{"formula": "CH3 on Mo(110) in the presence of preadsorbed Cp (2.3 × 10¹⁴ cm⁻²)", "case": "1.75 nm² of surface per periodic cell", "xc": "r2SCAN+rVV10//rev-vdW-DF2", "remark": "the same calculation in rev-vdW-DF2 missed its lab check on clean surfaces; the clean surface's cell may differ in width", "weakening of adsorption relative to the clean surface (positive if weaker) [eV]": 0.06}
{"formula": "amorphous phase of InGaZnO4 (270 K/ps quench)", "case": "O atom (bonded to 1 Ga and 3 Zn; 3.23 Å from the defect) at an O vacancy (charge 0; the missing O was bonded to 2 In and 2 Zn; nearest metals In at 1.4 Å, Zn at 2.0 Å, Zn at 2.0 Å, Zn at 3.3 Å and Ga at 3.3 Å)", "xc": "DFT (r2SCAN)", "remark": "not checked against measurements; a learned potential made the glass; the structure isn't a minimum in HSE06; includes a lasting rearrangement of the glass; with the core hole its sign may differ", "initial-state oxygen 1s core-electron binding energy minus its mean value in the film without defects [eV]": 0.03, "initial-state O 1s core-level shift (CLS) from the same atom's binding energy in the pristine structure [eV]": 0.09}
{"formula": "ligand redistribution AlCl3(g) + BH3(g) → AlHCl2(g) + BH2Cl(g)", "xc": "collision-limit rate theory on PW6B95-D3(BJ)//ωB97X-D3(BJ)", "remark": "not checked against measurements; no saddle was found, and the real rate may be far lower", "log10 of an upper bound on the high-pressure-limit rate coefficient in cm³ molecule⁻¹ s⁻¹ at 100 °C": -14.3, "log10 of an upper bound on the high-pressure-limit rate coefficient in cm³ molecule⁻¹ s⁻¹ at 200 °C": -13.0, "log10 of an upper bound on the high-pressure-limit rate coefficient in cm³ molecule⁻¹ s⁻¹ at 300 °C": -12.1, "log10 of an upper bound on the high-pressure-limit rate coefficient in cm³ molecule⁻¹ s⁻¹ at 400 °C": -11.5}
{"formula": "the reaction CF3C(O)CCOH* → CF3C(O)CCO* + H* on Ir(211)", "xc": "RPBE//rev-vdW-DF2", "forward activation barrier from the adsorbed reactant [eV]": 0.64, "transition-state level on the energy profile, with the gas-phase reactant as zero [eV]": -2.04}
{"formula": "anatase TiO2", "case": "Cu(Ti), charge -1, spin 1, about D2d symmetry, nucleus: O with 2 Ti at 1.90 to 1.91 Å and 1 Cu at 1.99 Å, 1.99 Å from the atom with the most spin, mean of 2 alike", "xc": "hybrid DFT (HSE06)", "p contribution to the site's PAW-sphere spin magnetisation [electrons]": 0.148}
{"formula": "gaseous AlMe(iBu)", "case": "name: isobutyl(methyl)aluminium", "xc": "ωB97X-D3(BJ)", "smallest aluminum–carbon internuclear separation (central atom to ligand) [angstrom]": 1.969, "longest Al(center)–C(ligand) distance [angstrom]": 1.979, "C-Al-C bond angle [°]": 115}
{"formula": "(101) surface of α-cristobalite SiO2 with a single-silanol density of 4.9 nm⁻²", "case": "etch step (*O)3SiF + NH3(g) → (*O)2SiF(NH2) + *OH (NH3 breaking the Si-O back bond), computational cell spanning 1.63 nm² in the surface plane", "xc": "HSE06-D3(BJ)//r2SCAN+rVV10", "computed band gap of the thin slab before the reaction step, including surface states [eV]": 7.75, "slab HOMO energy vs. vacuum before the reaction step [eV]": -9.15, "E_LUMO − E_vac of the slab before reaction [eV]": -1.40, "computed HOMO–LUMO gap of the thin slab with the reaction products adsorbed, including surface states [eV]": 6.91}
{"formula": "C", "sg": "Fd-3m", "case": "Li on C's site, charge +1, 2 unpaired electrons, Li relaxed off the site, no free-carrier scattering, 1e20 defects/cm³", "xc": "HSE06 (partly with r2SCAN force constants) + T-matrix and Boltzmann transport", "remark": "the same calculation in r2SCAN missed its lab check on dopants that give free carriers; leaves out scattering by the defect's spin or reorientation; from a small supercell, whose images affect the defect strongly; rough, as a distortion around the defect is nearly unstable", "lattice thermal conductivity (T = 300 K, boundary mean free path Λ_b = 20 nm) [W m⁻¹ K⁻¹]": 62.3, "lattice thermal conductivity (T = 300 K, boundary mean free path Λ_b = 100 nm) [W m⁻¹ K⁻¹]": 162, "lattice thermal conductivity (T = 300 K, boundary mean free path Λ_b = 1000 nm) [W m⁻¹ K⁻¹]": 325}
{"formula": "gas-phase dissociation Ru(acac)(CO) → Ru(acac) + CO", "case": "acac: acetylacetonato", "xc": "PBE0-D3(BJ)//ωB97X-D3(BJ)", "remark": "not checked against measurements; a ground state's spin is unsure", "ΔE_diss(0 K) [eV]": 2.67}
{"formula": "amorphous 3:1:2 indium-gallium-zinc oxide", "case": "Ga atom (bonded to 4 O; 3.21 Å from the defect) at an O vacancy holding one H (charge +1; as H on metal; the missing O was bonded to 1 In, 1 Ga and 2 Zn; nearest metals Zn at 2.0 Å, Zn at 2.0 Å, In at 2.5 Å, Ga at 2.9 Å and Ga at 3.2 Å)", "xc": "DFT (r2SCAN)", "remark": "not checked against measurements; a learned potential made the glass; without the cell's charged background, about 0.2 eV higher per unit of positive charge; with the core hole its sign may differ", "initial-state gallium 1s core-electron binding energy minus its mean value in the film without defects [eV]": 0.00, "initial-state Ga 1s core-level shift (CLS) from the same atom's binding energy in the pristine structure [eV]": 0.07}
{"formula": "MnCl2(10-14) surface", "case": "reaction Mn(CO)2* + 2 Cl* → Mn vacancy + MnCl2(CO)2(g) at a top Mn atom (originally bonded to 5 Cl), simulation cell with a 1.58 nm² cross-section parallel to the surface", "xc": "HSE06-D3(BJ)//r2SCAN+rVV10", "remark": "not checked against measurements; a state may be metastable; another spin state is close in energy", "desorption energy (E_des) of the etch product [eV]": 2.37}
{"formula": "freestanding (011)-oriented monoclinic ZrO2 (P21/c) thin film with a thickness of 7 cation layers", "case": "bare surfaces", "xc": "r2SCAN+rVV10", "remark": "not checked against measurements", "avg. cation Bader charge, cation layer no. 1 from higher-vacuum-level surface [e]": 2.58, "avg. cation Bader charge, cation layer no. 2 from higher-vacuum-level surface [e]": 2.66, "avg. cation Bader charge, cation layer no. 3 from higher-vacuum-level surface [e]": 2.68, "avg. cation Bader charge, cation layer no. 4 from higher-vacuum-level surface [e]": 2.67, "avg. cation Bader charge, cation layer no. 5 from higher-vacuum-level surface [e]": 2.67, "avg. cation Bader charge, cation layer no. 6 from higher-vacuum-level surface [e]": 2.66}
{"formula": "gas-phase dissociation Mo(MeCp)(CO)(NO)⁻ → Mo(CO)(NO)⁻ + MeCp", "xc": "ωB97M-V//ωB97X-D3(BJ)", "remark": "not checked against measurements; spin-contaminated", "reaction energy for dissociation at 0 K [eV]": 4.84}
{"formula": "glassy In2O3", "case": "In atom (bonded to 5 O; 4.00 Å from the defect) at an O vacancy (charge +2; the missing O was bonded to 3 In; nearest metals In at 2.5 Å, In at 2.9 Å, In at 3.2 Å, In at 3.6 Å and In at 3.8 Å)", "xc": "DFT (r2SCAN)", "remark": "such values missed their lab check, which had only other elements; a learned potential made the glass; includes a lasting rearrangement of the glass; the sign means little, as η is near 1", "¹¹⁵In quadrupolar coupling constant C_Q [MHz]": -151, "quadrupolar asymmetry parameter η_Q": 0.98}
{"formula": "gaseous Nb(NtBu)", "case": "name: (tert-butylimido)niobium", "xc": "ωB97X-D3(BJ)", "d(Nb–N) [angstrom]": 1.734}
{"formula": "gallium zinc oxide (amorphous, 1 Ga per 5 Zn)", "case": "metal atom (of those within 4 Å) whose 1s level changes most at interstitial H (charge +1)", "xc": "LAK ΔSCF on r2SCAN geometries", "remark": "not checked against measurements; a learned potential made the glass; some sites include a lasting rearrangement of the glass", "Zn 2p binding energy shift scatter (1σ, 6 sites where the selected atom is Zn) [eV]": 0.30}
{"formula": "W(110) (clean surface)", "case": "reaction Ta(NtBu)(NMe2)3 → Ta(NtBu)(NMe2)2* + NMe2* (Ta(NtBu)(NMe2)3 = (tert-butylimido)tris(dimethylamido)tantalum) at a full inhibitor layer of aniline (bound by aniline → C6H6N* + ½ H2; 2.0 per nm²), less one molecule per cell,, surface cell area 1.48 nm², p = 10 Pa", "xc": "transition-state theory on optB88-vdW//r2SCAN+rVV10", "remark": "not checked against measurements; an unconfirmed saddle; the product can fall back, so it assumes a further step that takes 1 s; with estimated vibrations", "log10 of the net rate per site in s⁻¹ at 150 °C, ignoring competing reactions": -1.2, "log10 of the net rate per site in s⁻¹ at 250 °C, ignoring competing reactions": -0.8, "log10 of the net rate per site in s⁻¹ at 350 °C, ignoring competing reactions": -2.6}
{"formula": "RuAl(110) (clean surface)", "case": "surface Ru atom (bonded to 6 Al and 4 Ru, and to O of the adsorbate; 0.1 Å above the adsorbate-free surface's top heavy atom) beside reacted MoO2Cl2 (split into Cl2MoO (on Al and Ru) and O (on Al and Ru)), surface coverage 1.00 nm⁻²", "xc": "r2SCAN+rVV10", "remark": "other products may be lower", "smallest bond length d(Ru–Al) [angstrom]": 2.52, "largest bond length d(Ru–Al) [angstrom]": 2.70, "minimum Ru–Ru bond length [angstrom]": 2.84, "longest Ru–Ru bond length [angstrom]": 3.09, "ruthenium–oxygen bond distance to the adsorbate [angstrom]": 2.23}
{"formula": "diamond cubic Si", "sg": "Fd-3m", "case": "interstitial Zr, charge 0, spin 1, about C3v symmetry, nucleus: Si with 4 Si at 2.33 to 2.49 Å and 1 Zr at 2.82 Å, 2.82 Å from the atom with the most spin, mean of 3 alike", "xc": "r2SCAN on HSE06 geometries", "remark": "the ground state is unsure; not fully relaxed", "N↑ − N↓ in the atom's Voronoi cell [electrons]": 0.071}
{"formula": "N dopant at the O site of amorphous In-Ga-O with cation ratio In:Ga = 3:1", "case": "O site whose first shell was In at 2.15, 2.16, 2.17 and 2.21 Å, electron chemical potential at the CBM, atomic chemical potentials set by ½N2 and ½O2", "xc": "DFT (r2SCAN)", "remark": "a learned potential made the glass; not checked against measurements, and a related check on crystals missed; one site in one model", "E^f (q = -1) [eV]": 4.13}
{"formula": "electron-induced dipolar dissociation of gaseous V(O)H into H⁻ and VO⁺", "xc": "B2GP-PLYP-D3(BJ)//ωB97X-D3(BJ)", "remark": "not checked against measurements", "0 K thermochemical threshold energy [eV]": 9.10}
{"formula": "amorphous Ga-Zn oxide (Ga:Zn = 1:2)", "case": "H atom (neighbours Ga at 1.66 Å (which has 4 O), Zn at 1.78 Å (3 O); nearest O at 2.56 and 2.65 Å) at an O vacancy holding one H (charge 0; as H on metal; the missing O was bonded to 2 Ga and 1 Zn; nearest metals Zn at 1.9 Å, Ga at 2.0 Å, Ga at 2.0 Å, Zn at 2.5 Å and Ga at 3.3 Å)", "xc": "LAK on r2SCAN geometries", "remark": "not checked against measurements; a learned potential made the glass; it may ionize in a larger cell; this form is never the stable one in HSE06", "isotropic hyperfine constant A_iso of ¹H [MHz]": 52.5, "smallest-magnitude eigenvalue of the ¹H hyperfine matrix [MHz]": 44.3, "principal value of A(¹H) with the second-largest magnitude [MHz]": 47.3, "strongest principal hyperfine coupling to the hydrogen-1 nucleus [MHz]": 65.8}
{"formula": "Ru(0001) (clean surface)", "case": "dicobalt hexacarbonyl tert-butylacetylene adsorbed, cell footprint 1.01 nm²", "xc": "RPBE//r2SCAN+rVV10", "remark": "not checked against measurements; the adsorbed molecule has a nearly broken bond", "molecular adsorption energy (negative if bound) [eV]": -2.49}
{"formula": "Au2Sr", "sg": "Imma", "case": "relaxed using the r2SCAN functional, a the shortest axis and c the longest", "xc": "LAK", "ballistic conductance per unit area across the (001) plane [×10¹⁵ S/m²]": 0.378, "ballistic conductance per unit area across the (100) plane [×10¹⁵ S/m²]": 0.394, "ballistic conductance per unit area across the (010) plane [×10¹⁵ S/m²]": 0.279, "ballistic conductance per unit area across the (110) plane [×10¹⁵ S/m²]": 0.389, "ballistic conductance per unit area across the (101) plane [×10¹⁵ S/m²]": 0.394, "ballistic conductance per unit area across the (011) plane [×10¹⁵ S/m²]": 0.340}
{"formula": "gas-phase reaction TaPhF4 → TaF4 + Ph", "xc": "PBE0-D3(BJ)", "remark": "not checked against measurements", "reaction enthalpy for bond cleavage at 298 K [kJ/mol]": 326.2, "ΔrS(298 K, 1 bar) [J/(mol K)]": 188}
{"formula": "wurtzite Ga0.75Sc0.25N alloyed with Y at 16.7% of the cation sites", "case": "stress-free, single Ga28Sc12Y8N48 special quasirandom structure, collective polarization reversal through the hexagonal-BN-like intermediate", "xc": "HSE06 on r2SCAN+rVV10 geometries", "remark": "not checked against measurements", "energy barrier for polarization reversal [meV per formula unit]": 170.5}
{"formula": "ZrHfO4", "sg": "Pc", "case": "Al(Hf), polar orthorhombic phase, Hf and Zr in alternate (001) planes, charge 0, spin 1/2, about C1 symmetry, nucleus: Zr with 7 O at 2.01 to 2.40 Å, 2.4 Å from the atom with the most spin", "xc": "r2SCAN on HSE06 geometries", "remark": "a lower, rearranged state exists; the isotropic part lacks core polarization; in a test radical the isotropic part was over 25% off the all-electron value", "⁹¹Zr anisotropic hyperfine coupling constant b (A∥ = a + 2b) [MHz]": -0.38}
{"formula": "(10-10) surface of fluorinated wurtzite-type ZnO, 11.9 F atoms/nm²", "case": "reaction Zn* + 2 F* + 2 Hhfac(g) → Zn vacancy + Zn(hfac)2(g) + 2 HF(g) at a top Zn atom (originally bonded to 4 F and 1 O), simulation cell with a 1.34 nm² cross-section parallel to the surface", "xc": "HSE06-D3(BJ)//r2SCAN+rVV10", "remark": "r2SCAN+rVV10 missed its lab check on which materials etch; a structure isn't fully relaxed; the surface is metastable, as it has a lower form", "ΔE_rxn per atom removed (overall reaction) [eV]": 1.28}
{"formula": "the 180° domain wall on (10-10) in wurtzite InN", "case": "the zigzag inversion boundary IDB*, at -2% biaxial strain across the polar axis", "xc": "HSE06 on r2SCAN+rVV10 geometries", "remark": "not checked against measurements", "domain wall energy density [mJ/m²]": 223.5, "ΔE‡ for a one-step displacement of the whole domain wall, per wall area [mJ/m²]": 458.9}
{"formula": "NiAl(110) with 6.5 Cl per nm² on its terrace", "case": "etch step *NiCl + *Cl → NiCl2(g) (the Ni is an adatom, and takes Cl from the terrace), 0.92 nm² cell", "xc": "r2SCAN+rVV10", "remark": "the open-shell product is less sure", "ZPE(separated products) − ZPE(reactants) [eV]": -0.03}
{"formula": "hydroxylated monoclinic HfO2(-111), with 2.3 terminal OH and 2.3 bridging OH per nm²", "case": "O atom (in C3H9HfO3; bonded to C and Hf, and to Hf of the surface; one of 2 alike) of the adsorbed product of the step O-H* + Hf(OMe)4 → O-Hf(OMe)3* + MeOH, coverage 0.76 per nm²", "xc": "HSE06 ΔSCF on r2SCAN+rVV10 geometries", "remark": "its lab check passed, but had no case like this; the product may have lower forms", "O 1s XPS peak position on a binding-energy scale zeroed at the adsorbate-free surface's vacuum level and calibrated with one measured line [eV]": 536.94, "O 1s CLS relative to the substrate component [eV]": 1.74}
{"formula": "hydrolysis of the Ge-H bond of GeH(SiH3)(OH)-H (SiGe cluster model) in water", "case": "3 additional explicit water molecules, pure water, direct pathway without an adduct", "xc": "DLPNO-CCSD(T)/CBS//B3LYP-D4 plus ωB97M-V/SMD solvation", "remark": "this method missed its lab check; ωB97M-V's barriers for Ge and SiGe are far above those from measured etch rates", "overall free-energy barrier ΔG‡ (25 °C, largest climb from the reactants or any earlier minimum) [kJ/mol]": 181.5, "log10 k (Eyring, per bond, k in s⁻¹, 25 °C, pure water)": -19.0}